Calculated properties

1. antiperovskite GeOSr3 (Pnma, #62), point defect N_O, in the growth that favours it most: r2SCAN+rVV10 with HSE06 band edges (remark: Its formation energy is below zero at every Fermi level, so either the crystal takes up this defect in bulk, or a competing phase that would limit it isn't listed) formation energy at the VBM for charge state 0 -0.20 eV, formation energy at the VBM for charge state -1 -0.20 eV
2. Ba3NaO6Ta (R-3c, #167), point defect K_Ba, in the growth that favours it most: r2SCAN with HSE06 band edges formation energy at the VBM for charge state 0 0.98 eV
3. orthorhombic barium indate, point defect Cl_O, site 8c at 0.14 0.05 0.47, in the growth that favours it most: r2SCAN with HSE06 band edges formation energy at the VBM for charge state +1 -0.23 eV, formation energy at the VBM for charge state 0 1.93 eV
4. Ba2BiO6Sb (C2/m, #12), point defect W_Sb, in the growth that favours it most: r2SCAN with HSE06 band edges (remark: further charges may be stable) formation energy at the VBM for charge state +1 -1.02 eV, formation energy at the VBM for charge state 0 1.20 eV, formation energy at the VBM for charge state -1 4.34 eV, formation energy at the VBM for charge state -2 7.49 eV, formation energy at the VBM for charge state -3 10.22 eV